Computed values

| Compound | Symmetry | System | Theory | Remark | Substitution energy [eV] |
|---|---|---|---|---|---|
| Ni5SnGe | P4/mmm | Si substituting for Ge, 1 in 4 | r2SCAN+SOC | - | -0.76 |
| Sc₈P₃S₄O | R3̄m, no. 166 | boron atom occupying a sulfur lattice site (site 1 of 2), 1/8 substitution | r2SCAN+SOC | doubtful: it includes the strain energy of another functional's geometry | 2.66 |
| L12 TiAl3 | Pm-3m | Bi substituting for Ti, 1 in 8 | DFT-LDA | - | 4.54 |
| Nb₅Ba₂O₉ | P4/mmm, no. 123 | indium atom occupying a niobium lattice site (5-fold site), 1/10 substitution | PET-OMat-S (machine-learned potential) | - | 2.40 |
| PdHf₄ | I4/mmm, no. 139 | molybdenum atom occupying a hafnium lattice site (13-fold site), 1/20 substitution | r²SCAN | - | 1.11 |
| RbCuO2 | C2/c | Ba substituting for Rb, 1 in 8 | SevenNet-l3i5 (machine-learned potential) | - | -2.70 |
| orthorhombic AlAgO₂ | - | cadmium atom occupying a silver lattice site, 1/8 substitution | DFT-LDA | doubtful: it includes the strain energy of another functional's geometry | -0.90 |
| SnCd₂S₂Se | P3m1, no. 156 | chlorine atom occupying a selenium lattice site, 1/4 substitution | GGA-PBEsol | doubtful | -0.29 |
| Sr3CaAg4 | P4/mmm | Pb substituting for Ag, 1 in 16 | r²SCAN | - | -1.12 |
| 6R-TaSe₂ | - | titanium atom occupying a tantalum lattice site (site 1 of 2), 1/8 substitution | optB88-vdW | doubtful: it includes the strain energy of another functional's geometry | -1.14 |
| CdSrSbBr | R3̄m, no. 166 | arsenic atom occupying an antimony lattice site, 1/8 substitution | rev-vdW-DF2 | - | -0.19 |
| Y₅C | R3̄m, no. 166 | phosphorus atom occupying a carbon lattice site, 1/4 substitution | r²SCAN | - | -1.64 |
| Mg12RhIn3 | P4/mmm | Pb substituting for In (site 2 of 2), 1 in 6 | r²SCAN | - | 0.04 |
| TiZr₃HfN₅ | I4mm, no. 107 | oxygen atom occupying a nitrogen lattice site (next to 4 Hf and 2 Zr), 1/25 substitution | r2SCAN+D3(BJ) | - | -1.09 |
| InScMgCa | F4̄3m, no. 216 | zirconium atom occupying a scandium lattice site, 1/8 substitution | r2SCAN+rVV10 | - | 0.82 |
| GaNaO₂ | I4̄2d, no. 122 | lithium atom occupying a sodium lattice site, 1/8 substitution | GGA-PBEsol | - | -0.26 |
| Ga₂Ni₄La₂Ca | C2/m, no. 12 | manganese atom occupying a nickel lattice site (4-fold site), 1/12 substitution | MACE-MPA-0 (machine-learned potential) | - | 0.98 |
| M'-TaGdO₄ | - | lanthanum atom occupying a tantalum lattice site, 1/4 substitution | GGA-PBEsol | - | 4.39 |
| AlN | Fm-3m | B substituting for Al, 1 in 16 | BEEF-vdW | doubtful: it includes the strain energy of another functional's geometry | 3.18 |
| PtZrSSe₃ | - | tin atom occupying a zirconium lattice site in a sheet, 1/6 substitution | GGA-PBEsol | - | 2.98 |
| La2Zn6Ge3 | P-62m | Ga substituting for Zn (7-fold site), 1 in 18 | r²SCAN | - | 0.46 |
| Zn₂SiF₈ | C2/m, no. 12 | chlorine atom occupying a fluorine lattice site (2-fold site), 1/24 substitution | TM | doubtful: it includes the strain energy of another functional's geometry | 4.01 |
| CuKRbAs | P2₁/m, no. 11 | barium atom occupying a rubidium lattice site, 1/8 substitution | HSE | - | 0.26 |
| SiSb₄Te₇ | P3̄m1, no. 164 | phosphorus atom occupying a silicon lattice site, 1/4 substitution | HSE | doubtful: it includes the strain energy of another functional's geometry | 0.81 |